We ran one-shot HSE06 on r²SCAN+rVV10 orbitals and geometries on an isolated slab with 5 metal-atom layers built from bulk P21/c Hf0.5Zr0.5O2 in the (111) orientation (alternating Hf/Zr layers, coverage of 1 HCl per 49 Å² surface cell on each side) (remark: not checked against measurements; sensitive to the arrangement of H; the k-mesh can miss a band edge) and found that its E_vac − E_CBM(bulk) at the surface with the higher vacuum level is 3.40 eV and its electron affinity from the bulk CBM at the surface with the lower vacuum level is 3.37 eV.
When a Pca2_1 ZrO2 (011) slab in vacuum (8 cation layers) (polar axis along c, 2 H2O adsorbed on each surface per 38 Å² cell) is calculated with one-shot HSE06 on r²SCAN+rVV10 orbitals and geometries (remark: not checked against measurements; it may have no barrier to the lower form; sensitive to the arrangement of H; only metastable; the k-mesh can miss a band edge), the electron affinity from the bulk CBM at the positive polar surface is 0.01 eV and the χ (bulk CBM, P⁻ surface) is 2.06 eV.
We ran r²SCAN+rVV10 on a Pca2_1 HfO2 (111) slab in vacuum (5 cation layers) (polar axis [001], (1×2) surface cell of 90 Å² with 3 × (OH⁻ adsorbed on the P+ surface, H⁺ on the P− surface)) (remark: not checked against measurements; sensitive to the arrangement of H; the k-mesh can miss a band edge) and found that its electron affinity from the bulk CBM at the positive polar surface is 1.66 eV and its χ (bulk CBM, P⁻ surface) is 0.82 eV.